| crystal | case | functional | remark | result |
|---|---|---|---|---|
| EtOH adsorbed on amorphous SiO2 with 4.1 Si-CH3 per nm² | not dissociated, surface concentration 0.69E14 cm-2 | r2SCAN+rVV10 | one small patch, and a learned potential made the glass | E$_{def}$(surface) 0.02 eV; ΔE$_{def}$ of the adsorbate 0.01 eV; adsorbate-surface interaction energy E$_{int}$ at the adsorbed geometry -0.53 eV; change in nonlocal dispersion energy on adsorption -0.29 eV |
| Ru(EtCp)2 adsorbed on fluorinated monoclinic HfO2(-111), with 18.3 F per nm² | not dissociated, surface concentration 0.76E14 cm-2 | r2SCAN+rVV10 | the surface is metastable, as it has a lower form; a bond of the surface opens | E$_{def}$(surface) 0.12 eV; ΔE$_{def}$ of the adsorbate 0.02 eV; adsorbate-surface interaction energy E$_{int}$ at the adsorbed geometry -0.90 eV; change in nonlocal dispersion energy on adsorption -0.55 eV |
| ZrCp(NMe2)3 adsorbed on amorphous Al2O3 with 7.2 OH per nm² | not dissociated, surface concentration 0.45E14 cm-2 | r2SCAN+rVV10 | one small patch, and a learned potential made the glass; the surface is metastable, as it has a lower form; at best metastable, as a reacted form is lower in r2SCAN+rVV10; a bond of the surface opens | E$_{def}$(surface) 1.20 eV; ΔE$_{def}$ of the adsorbate 1.15 eV; adsorbate-surface interaction energy E$_{int}$ at the adsorbed geometry -3.96 eV; change in nonlocal dispersion energy on adsorption -0.78 eV |
| RuCp2 adsorbed on Si(100)-(2×1), with one H on each dimer atom | coverage 0.85 per nm², intact | r2SCAN+rVV10 | - | E$_{def}$(surface) 0.00 eV; ΔE$_{def}$ of the adsorbate 0.00 eV; adsorbate-surface interaction energy E$_{int}$ at the adsorbed geometry -0.52 eV; change in nonlocal dispersion energy on adsorption -0.41 eV |
| NF3 adsorbed on β-Si3N4(0001) with 6.0 F and 6.0 NH per nm² | coverage 0.67 per nm², intact | r2SCAN+rVV10 | - | E$_{def}$(surface) 0.00 eV; ΔE$_{def}$ of the adsorbate 0.00 eV; adsorbate-surface interaction energy E$_{int}$ at the adsorbed geometry -0.28 eV; change in nonlocal dispersion energy on adsorption -0.17 eV; change in vibrational zero-point energy (ZPE) due to adsorption 0.02 eV; highest-frequency harmonic mode of the adsorbate 1050 cm-1 |